DFT results

SbSeI (Pnma) by r2SCAN+rVV10 -> highest hole effective mass in any crystal direction 1.57 m₀, DOS effective mass m_d* for holes 3.59 m₀, energy separation between the highest and second-highest valence bands at the VBM k-point 0.09 eV, minimum splitting between the top two valence bands near the VBM 0.00 eV, mean effective mass m* of the heavier charge carrier 1.21 m₀
ZrCoBi (F-43m) by r2SCAN+rVV10 -> highest hole effective mass in any crystal direction 1.26 m₀, energy separation between the highest and second-highest valence bands at the VBM k-point 0.00 eV, minimum interband spacing to the next-higher band over near-edge electron states 0.95 eV, minimum splitting between the top two valence bands near the VBM 0.00 eV, mean effective mass m* of the heavier charge carrier 1.37 m₀